compound; space group; system; functional; remark; result
BaSe2; C2/c; free carriers (electrons); HSE06 + spin-orbit coupling; -; "peak τ-scaled power factor σS²/τ at 300 K 83 ×10¹⁰ W/(m K² s); peak τ-scaled power factor σS²/τ at 600 K 140 ×10¹⁰ W/(m K² s); peak τ-scaled power factor σS²/τ at 900 K 180 ×10¹⁰ W/(m K² s)"
Mg3Sb2; P-3m1; electrons; HSE06 + spin-orbit coupling; -; "peak τ-scaled power factor σS²/τ at 300 K 17 ×10¹⁰ W/(m K² s); peak τ-scaled power factor σS²/τ at 600 K 54 ×10¹⁰ W/(m K² s); peak τ-scaled power factor σS²/τ at 900 K 95 ×10¹⁰ W/(m K² s)"
KH2PO4; P-1; holes; HSE06 + spin-orbit coupling; The holes are so heavy that they may hop rather than move in bands, which the calculation assumes; "peak τ-scaled power factor σS²/τ at 300 K 3.3 ×10¹⁰ W/(m K² s); peak τ-scaled power factor σS²/τ at 600 K 3.1 ×10¹⁰ W/(m K² s); peak τ-scaled power factor σS²/τ at 900 K 2.9 ×10¹⁰ W/(m K² s)"
C16H22CdN4O8; P-1; holes; r²SCAN + spin-orbit coupling; -; "peak τ-scaled power factor σS²/τ at 300 K 6.2 ×10¹⁰ W/(m K² s); peak τ-scaled power factor σS²/τ at 600 K 7.5 ×10¹⁰ W/(m K² s); peak τ-scaled power factor σS²/τ at 900 K 8.2 ×10¹⁰ W/(m K² s)"
Sr3GeO; Imma; holes; r²SCAN + spin-orbit coupling; The undoped crystal's own electrons and holes change the coefficient by 10 μV/K or more up to 10¹⁸ per cm³ at 600 K and up to 10¹⁹ at 900 K, and the second set's often at heavier doping and lower temperature too. Those values hang on the gap, and on giving electrons and holes the same relaxation time. r2SCAN usually makes a gap too narrow. HSE06 gives these bands a gap of 0.56 eV; "peak τ-scaled power factor σS²/τ at 300 K 5.3 ×10¹⁰ W/(m K² s); peak τ-scaled power factor σS²/τ at 600 K 17 ×10¹⁰ W/(m K² s); peak τ-scaled power factor σS²/τ at 900 K 30 ×10¹⁰ W/(m K² s)"
AgP2; P21/c; free carriers (electrons); HSE06 + spin-orbit coupling; -; maximum PF/τ at 300 K with a Seebeck coefficient of at least 100 μV/K in magnitude 5.5 ×10¹⁰ W/(m K² s)
D022 NbAl3; I4/mmm; holes; HSE06 + spin-orbit coupling; -; "peak τ-scaled power factor σS²/τ at 300 K 7.3 ×10¹⁰ W/(m K² s); peak τ-scaled power factor σS²/τ at 600 K 12 ×10¹⁰ W/(m K² s); peak τ-scaled power factor σS²/τ at 900 K 18 ×10¹⁰ W/(m K² s)"
GaAlO3; R32; free carriers (electrons); HSE06 + spin-orbit coupling; -; "peak τ-scaled power factor σS²/τ at 300 K 2.4 ×10¹⁰ W/(m K² s); peak τ-scaled power factor σS²/τ at 600 K 6.7 ×10¹⁰ W/(m K² s); peak τ-scaled power factor σS²/τ at 900 K 12 ×10¹⁰ W/(m K² s)"
BaTiTeO6; P312; holes; r²SCAN + spin-orbit coupling; -; "peak τ-scaled power factor σS²/τ at 300 K 14 ×10¹⁰ W/(m K² s); peak τ-scaled power factor σS²/τ at 600 K 19 ×10¹⁰ W/(m K² s); peak τ-scaled power factor σS²/τ at 900 K 19 ×10¹⁰ W/(m K² s)"
GeS; P21/m; holes; r²SCAN + spin-orbit coupling; The undoped crystal's own electrons and holes change the coefficient by 10 μV/K or more up to 10¹⁹ per cm³ at 600 K and up to 10¹⁹ at 900 K, and the second set's often at heavier doping and lower temperature too. Those values hang on the gap, and on giving electrons and holes the same relaxation time. r2SCAN usually makes a gap too narrow. HSE06 gives these bands a gap of 0.47 eV; "peak τ-scaled power factor σS²/τ at 300 K 20 ×10¹⁰ W/(m K² s); peak τ-scaled power factor σS²/τ at 600 K 53 ×10¹⁰ W/(m K² s); peak τ-scaled power factor σS²/τ at 900 K 85 ×10¹⁰ W/(m K² s)"
MgHg2S3; Cmc21; holes; r²SCAN + spin-orbit coupling; The undoped crystal's own electrons and holes change the coefficient by 10 μV/K or more up to 10¹⁸ per cm³ at 900 K, and the second set's often at heavier doping and lower temperature too. Those values hang on the gap, and on giving electrons and holes the same relaxation time. r2SCAN usually makes a gap too narrow. HSE06 gives these bands a gap of 1.74 eV; "peak τ-scaled power factor σS²/τ at 300 K 10 ×10¹⁰ W/(m K² s); peak τ-scaled power factor σS²/τ at 600 K 30 ×10¹⁰ W/(m K² s); peak τ-scaled power factor σS²/τ at 900 K 47 ×10¹⁰ W/(m K² s)"
WSeS; P-3m1; electrons; HSE06 + spin-orbit coupling; -; "peak τ-scaled power factor σS²/τ at 300 K 18 ×10¹⁰ W/(m K² s); peak τ-scaled power factor σS²/τ at 600 K 54 ×10¹⁰ W/(m K² s); peak τ-scaled power factor σS²/τ at 900 K 89 ×10¹⁰ W/(m K² s)"
Dy2O3; Ia-3; holes; HSE; -; "peak τ-scaled power factor σS²/τ at 300 K 18 ×10¹⁰ W/(m K² s); peak τ-scaled power factor σS²/τ at 600 K 21 ×10¹⁰ W/(m K² s); peak τ-scaled power factor σS²/τ at 900 K 22 ×10¹⁰ W/(m K² s)"
CuBeGaSe3; Cm; free carriers (electrons); HSE06 + spin-orbit coupling; -; "maximum PF/τ at 300 K with a Seebeck coefficient of at least 100 μV/K in magnitude 3.6 ×10¹⁰ W/(m K² s); maximum PF/τ at 600 K with a Seebeck coefficient of at least 100 μV/K in magnitude 18 ×10¹⁰ W/(m K² s)"
Cu4SiP8; I41/a; free carriers (electrons); r²SCAN + spin-orbit coupling; -; "peak τ-scaled power factor σS²/τ at 300 K 25 ×10¹⁰ W/(m K² s); peak τ-scaled power factor σS²/τ at 600 K 48 ×10¹⁰ W/(m K² s); peak τ-scaled power factor σS²/τ at 900 K 60 ×10¹⁰ W/(m K² s)"
Ca2ZnN2; I4/mmm; holes; r²SCAN + spin-orbit coupling; The undoped crystal's own electrons and holes change the coefficient by 10 μV/K or more up to 10¹⁹ per cm³ at 900 K, and the second set's often at heavier doping and lower temperature too. Those values hang on the gap, and on giving electrons and holes the same relaxation time. r2SCAN usually makes a gap too narrow. HSE06 gives these bands a gap of 1.63 eV; "peak τ-scaled power factor σS²/τ at 300 K 13 ×10¹⁰ W/(m K² s); peak τ-scaled power factor σS²/τ at 600 K 32 ×10¹⁰ W/(m K² s); peak τ-scaled power factor σS²/τ at 900 K 48 ×10¹⁰ W/(m K² s)"